Relaxed structures from a DFT study of these cases:
- interstitial P in Ni2Si (Pnma)
- P on Si's site in Ni2Si (Pnma)
- P on Ni's site in Ni2Si (Pnma)
- P on Si's site near Si on Ni's site in Ni2Si (Pnma)

They can include metastable forms and reference structures, such as a clean host or a free molecule. Learned potentials proposed many of the starting structures, and made any amorphous part.

A periodic cell (Ni127PSi64), relaxed in r2SCAN:
192
Lattice="0 0 -14.0234 -9.8574 -7.398 -7.0117 -9.8574 7.398 7.0117" pbc="T T T"
Ni -10.712 -6.475 -17.948
Ni -9.02 -4.631 -17.109
Si -11.29 -4.623 -16.721
Si -6.361 -4.645 -16.721
Ni -12.525 -2.774 -16.083
Ni -7.62 -2.792 -16.058
Ni -10.07 -6.473 -15.473
Ni -14.98 -2.781 -15.464
Ni -10.072 -2.773 -15.461
Ni -5.12 -2.794 -15.494
Si -8.832 -4.625 -14.818
Si -13.75 -0.929 -14.823
Si -8.822 -0.929 -14.821
Si -3.94 -0.923 -14.827
Ni -1.626 -0.927 -14.461
Ni -11.469 -4.629 -14.43
Ni -6.555 -4.621 -14.441
Ni -16.383 -0.926 -14.438
Ni -11.479 -0.925 -14.435
Ni -6.538 -0.934 -14.443
Ni -13.156 -2.778 -13.601
Ni -8.242 -2.776 -13.592
Si -10.868 -6.481 -13.204
Si -15.826 -2.778 -13.221
Si -10.889 -2.777 -13.213
Si -5.963 -2.777 -13.228
Ni -9.651 -4.627 -12.557
Ni -14.574 -0.934 -12.579
Ni -9.652 -0.925 -12.568
Ni -4.716 -0.939 -12.58
Ni -12.117 -4.644 -11.95
Ni -7.182 -4.625 -11.96
Ni -17.042 -0.924 -11.961
Ni -12.116 -0.927 -11.963
Ni -7.185 -0.915 -11.958
Ni -2.251 -0.925 -11.993
Si -13.352 -2.782 -11.32
Si -8.42 -2.773 -11.311
Si -18.294 0.922 -11.325
Si -13.314 0.948 -11.315
Si -8.473 0.924 -11.316
Si -3.483 0.923 -11.326
Ni -10.713 -6.485 -10.917
Ni -15.626 -2.77 -10.939
Ni -10.699 -2.779 -10.934
Ni -5.767 -2.772 -10.942
Ni -15.602 0.919 -10.936
Ni -10.745 0.928 -10.927
Ni -5.746 0.915 -10.937
Ni -9.01 -4.622 -10.086
Ni -13.943 -0.929 -10.106
Ni -9.015 -0.926 -10.092
Ni -4.072 -0.928 -10.11
Ni -13.92 2.785 -10.09
Ni -9.072 2.835 -10.129
Ni -4.068 2.77 -10.101
Si -11.284 -4.615 -9.704
Si -6.356 -4.622 -9.712
Si -16.21 -0.922 -9.715
Si -11.281 -0.941 -9.708
Si -6.354 -0.921 -9.717
Si -1.446 -0.922 -9.715
Si -6.335 2.767 -9.711
Si -11.374 2.689 -9.63
Ni -12.455 4.745 -9.31
Ni -12.539 -2.778 -9.071
Ni -7.593 -2.771 -9.068
Ni -17.465 0.917 -9.074
Ni -7.608 0.942 -9.094
Ni -2.673 0.922 -9.062
Ni -12.556 0.861 -9.036
Ni -7.573 4.623 -9.044
Ni -15.005 -2.774 -8.456
Ni -5.13 -2.77 -8.464
Ni -15.002 0.934 -8.452
Ni -10.072 0.921 -8.454
Ni -5.138 0.931 -8.452
Ni -10.069 4.615 -8.532
Ni -10.052 -6.456 -8.418
Ni -10.063 -2.778 -8.449
Si -8.799 -4.617 -7.809
Si -13.769 -0.928 -7.808
Si -8.82 -0.927 -7.811
Si -3.895 -0.915 -7.827
Si -13.736 2.77 -7.817
Si -8.837 2.775 -7.827
Si -3.882 2.774 -7.816
Si -8.781 6.474 -7.818
Ni -11.499 -4.614 -7.427
Ni -6.526 -4.621 -7.427
Ni -16.414 -0.924 -7.429
Ni -11.488 -0.938 -7.424
Ni -6.542 -0.923 -7.438
Ni -1.627 -0.902 -7.406
Ni -11.46 2.783 -7.397
Ni -6.564 2.776 -7.435
Ni -13.174 -2.774 -6.591
Ni -8.221 -2.774 -6.59
Ni -18.106 0.925 -6.591
Ni -13.171 0.922 -6.579
Ni -8.253 0.928 -6.604
Ni -3.285 0.929 -6.59
Ni -13.142 4.626 -6.643
Ni -8.25 4.621 -6.598
Si -10.913 -6.465 -6.203
Si -15.831 -2.773 -6.208
Si -10.899 -2.778 -6.202
Si -5.942 -2.77 -6.213
Si -15.817 0.93 -6.21
Si -10.889 0.913 -6.205
Si -5.984 0.935 -6.212
Si -10.87 4.634 -6.207
Ni -9.65 -4.623 -5.572
Ni -14.58 -0.933 -5.559
Ni -9.653 -0.935 -5.566
Ni -4.711 -0.895 -5.581
Ni -14.571 2.787 -5.574
Ni -9.647 2.772 -5.56
Ni -4.722 2.773 -5.579
Ni -9.644 6.488 -5.587
Ni -7.19 -4.65 -4.958
Ni -12.11 -4.623 -4.952
Ni -7.201 -0.906 -4.984
Ni -12.112 2.775 -4.956
Ni -7.19 2.789 -4.955
Ni -17.032 -0.864 -4.946
Ni -12.111 -0.924 -4.947
Ni -2.208 -1.07 -4.78
Si -3.724 -2.761 -4.376
Si -13.344 -2.774 -4.307
Si -8.421 -2.78 -4.307
Si -18.301 0.931 -4.303
Si -13.345 0.927 -4.301
Si -8.427 0.932 -4.312
Si -3.536 0.909 -4.329
Si -13.35 4.624 -4.331
Si -8.44 4.631 -4.313
Ni -15.627 -2.777 -3.917
Ni -10.694 -2.775 -3.92
Ni -5.907 -2.775 -3.911
Ni -15.611 0.937 -3.924
Ni -10.7 0.924 -3.922
Ni -5.81 0.939 -3.927
Ni -10.719 4.628 -3.932
Ni -13.928 -0.923 -3.086
Ni -9.005 -0.923 -3.089
Ni -4.208 -0.905 -3.087
Ni -13.935 2.781 -3.091
Ni -9.022 2.78 -3.091
Ni -4.096 2.769 -3.092
Ni -9.03 6.477 -3.095
Si -16.192 -0.921 -2.698
Si -11.285 -0.926 -2.698
Si -6.446 -0.91 -2.707
Si -11.295 2.771 -2.707
Si -6.367 2.787 -2.702
P -1.38 -0.791 -2.604
Ni -17.455 0.91 -2.074
Ni -12.528 0.926 -2.051
Ni -2.693 0.921 -2.085
Ni -12.527 4.624 -2.054
Ni -7.606 4.634 -2.069
Ni -7.619 0.947 -2.048
Ni -5.156 0.938 -1.452
Ni -10.064 4.625 -1.495
Ni -14.99 0.924 -1.449
Ni -10.07 0.915 -1.445
Si -13.758 2.772 -0.803
Si -8.836 2.768 -0.805
Si -3.908 2.777 -0.805
Si -8.832 6.477 -0.808
Ni -11.487 2.75 -0.411
Ni -6.56 2.778 -0.416
Ni -18.073 0.93 0.417
Ni -13.162 0.92 0.425
Ni -8.239 0.916 0.422
Ni -3.329 0.925 0.409
Ni -13.164 4.633 0.407
Ni -8.256 4.62 0.399
Si -10.867 4.62 0.677
Si -15.809 0.921 0.808
Si -10.884 0.926 0.813
Si -5.956 0.921 0.799
Ni -4.721 2.784 1.448
Ni -14.563 2.762 1.453
Ni -9.66 2.797 1.456
Ni -9.664 6.427 1.466
Ni -7.174 2.704 2.063
Ni -12.064 2.933 2.136
Si -8.169 4.619 2.698
Si -10.576 4.612 3.108
Ni -9.06 6.415 3.904

A periodic cell (Ni127PSi64), relaxed in r2SCAN:
192
Lattice="0 0 -14.0234 -9.8574 -7.398 -7.0117 -9.8574 7.398 7.0117" pbc="T T T"
Ni -10.7 -6.475 -17.947
Ni -9.013 -4.626 -17.112
Si -11.287 -4.625 -16.726
Si -6.371 -4.638 -16.724
Ni -12.519 -2.774 -16.078
Ni -7.609 -2.774 -16.07
Ni -10.063 -6.473 -15.471
Ni -14.99 -2.774 -15.455
Ni -10.064 -2.774 -15.468
Ni -5.122 -2.774 -15.483
Si -8.824 -4.623 -14.825
Si -13.745 -0.928 -14.825
Si -8.824 -0.926 -14.825
Si -3.883 -0.925 -14.829
Ni -11.473 -4.624 -14.442
Ni -6.549 -4.616 -14.442
Ni -16.436 -0.93 -14.44
Ni -11.473 -0.925 -14.442
Ni -6.549 -0.932 -14.442
Ni -1.603 -0.931 -14.408
Ni -13.159 -2.774 -13.603
Ni -8.238 -2.774 -13.598
Si -10.893 -6.469 -13.221
Si -15.846 -2.774 -13.215
Si -10.889 -2.774 -13.222
Si -5.961 -2.774 -13.224
Ni -9.651 -4.624 -12.573
Ni -14.585 -0.932 -12.59
Ni -9.651 -0.925 -12.573
Ni -4.714 -0.934 -12.582
Ni -12.121 -4.616 -11.966
Ni -7.185 -4.634 -11.963
Ni -17.042 -0.923 -11.961
Ni -12.121 -0.932 -11.966
Ni -7.185 -0.915 -11.963
Ni -2.251 -0.932 -11.959
Si -13.37 -2.774 -11.325
Si -8.413 -2.774 -11.317
Si -18.287 0.923 -11.326
Si -13.326 0.936 -11.321
Si -8.465 0.928 -11.323
Si -3.486 0.916 -11.317
Ni -10.735 -6.464 -10.937
Ni -15.645 -2.774 -10.934
Ni -10.689 -2.774 -10.942
Ni -5.78 -2.774 -10.938
Ni -15.614 0.918 -10.935
Ni -10.735 0.916 -10.937
Ni -5.756 0.923 -10.938
Ni -9.081 2.86 -10.159
Ni -9.006 -4.624 -10.097
Ni -13.959 -0.93 -10.109
Ni -9.006 -0.924 -10.097
Ni -4.088 -0.929 -10.099
Ni -13.943 2.762 -10.097
Ni -4.042 2.771 -10.101
Si -11.274 -4.605 -9.711
Si -6.369 -4.633 -9.715
Si -16.224 -0.924 -9.708
Si -11.274 -0.944 -9.711
Si -6.369 -0.916 -9.715
Si -1.427 -0.924 -9.717
Si -6.282 2.764 -9.683
Si -11.357 2.667 -9.634
Ni -12.504 4.624 -9.193
Ni -12.539 -2.774 -9.08
Ni -7.596 -2.774 -9.068
Ni -17.462 0.921 -9.069
Ni -2.67 0.917 -9.062
Ni -7.614 0.963 -9.105
Ni -7.584 4.624 -9.097
Ni -12.558 0.852 -9.048
Ni -10.097 4.624 -8.554
Ni -10.073 -6.463 -8.457
Ni -15 -2.774 -8.469
Ni -10.063 -2.774 -8.453
Ni -5.137 -2.774 -8.466
Ni -15.003 0.934 -8.45
Ni -10.073 0.914 -8.457
Ni -5.143 0.934 -8.45
Si -8.812 -4.622 -7.817
Si -13.771 -0.926 -7.81
Si -8.812 -0.927 -7.817
Si -3.912 -0.918 -7.815
Si -13.74 2.775 -7.817
Si -8.85 2.775 -7.844
Si -3.887 2.777 -7.814
Si -8.85 6.472 -7.844
Ni -11.493 -4.608 -7.427
Ni -6.539 -4.626 -7.43
Ni -16.404 -0.926 -7.414
Ni -11.493 -0.94 -7.427
Ni -6.539 -0.922 -7.43
Ni -1.645 -0.901 -7.433
Ni -11.46 2.78 -7.396
Ni -6.579 2.78 -7.428
Ni -13.183 -2.774 -6.595
Ni -8.217 -2.774 -6.593
Ni -18.092 0.93 -6.592
Ni -13.167 0.926 -6.584
Ni -8.247 0.928 -6.61
Ni -3.308 0.931 -6.587
Ni -13.14 4.624 -6.614
Ni -8.271 4.624 -6.621
Si -10.887 -6.46 -6.208
Si -15.774 -2.774 -6.232
Si -10.902 -2.774 -6.203
Si -5.941 -2.774 -6.212
Si -15.821 0.93 -6.205
Si -10.887 0.912 -6.208
Si -5.978 0.934 -6.204
Si -10.863 4.624 -6.196
Ni -9.646 -4.614 -5.572
Ni -14.576 -0.92 -5.554
Ni -9.646 -0.935 -5.572
Ni -4.714 -0.904 -5.56
Ni -14.572 2.783 -5.57
Ni -9.64 2.768 -5.56
Ni -4.728 2.782 -5.578
Ni -9.64 6.48 -5.56
Ni -12.105 -4.627 -4.954
Ni -7.191 -4.646 -4.962
Ni -12.105 -0.922 -4.954
Ni -7.191 -0.903 -4.962
Ni -2.209 -1.063 -4.877
Ni -17.049 -0.908 -4.914
Ni -12.109 2.781 -4.947
Ni -7.185 2.773 -4.95
Si -13.335 -2.774 -4.311
Si -8.418 -2.774 -4.309
Si -18.322 0.922 -4.311
Si -13.343 0.933 -4.305
Si -8.43 0.927 -4.314
Si -3.468 0.913 -4.31
Si -13.362 4.624 -4.316
Si -8.418 4.624 -4.314
Ni -15.618 -2.774 -3.921
Ni -10.693 -2.774 -3.922
Ni -5.873 -2.774 -3.913
Ni -15.614 0.927 -3.926
Ni -10.7 0.927 -3.924
Ni -5.757 0.931 -3.923
Ni -10.694 4.624 -3.923
Ni -13.9 -0.922 -3.089
Ni -9.013 -0.922 -3.088
Ni -4.086 -0.913 -3.085
Ni -13.946 2.779 -3.087
Ni -9.007 2.777 -3.086
Ni -4.102 2.78 -3.097
Ni -9.007 6.47 -3.086
Si -16.139 -0.914 -2.671
Si -11.287 -0.923 -2.703
Si -6.371 -0.911 -2.7
Si -11.284 2.773 -2.705
Si -6.367 2.774 -2.696
Si -1.499 -0.818 -2.623
Ni -17.471 0.886 -2.093
Ni -7.604 0.929 -2.057
Ni -12.525 4.624 -2.057
Ni -12.528 0.933 -2.05
Ni -2.701 0.998 -2.036
Ni -7.605 4.624 -2.032
Ni -10.057 4.624 -1.475
Ni -15.001 0.916 -1.438
Ni -10.063 0.925 -1.448
Ni -5.146 0.915 -1.439
Si -13.769 2.768 -0.804
Si -8.815 2.774 -0.802
Si -3.914 2.775 -0.798
Si -8.815 6.473 -0.802
Ni -11.502 2.75 -0.421
Ni -6.547 2.775 -0.403
Ni -18.105 0.921 0.402
Ni -13.165 0.919 0.424
Ni -8.235 0.92 0.42
Ni -3.31 0.923 0.428
Ni -13.184 4.624 0.407
Ni -8.251 4.624 0.467
Si -10.894 4.624 0.674
Si -15.835 0.916 0.807
Si -10.893 0.921 0.803
Si -5.963 0.92 0.807
Ni -9.683 2.774 1.424
Ni -9.683 6.473 1.424
Ni -14.571 2.753 1.452
Ni -4.719 2.77 1.458
Ni -7.192 2.757 2.097
Ni -12.066 2.913 2.134
Si -13.537 4.624 2.657
P -8.201 4.624 2.715
Si -10.62 4.624 3.108
Ni -9.081 6.387 3.864
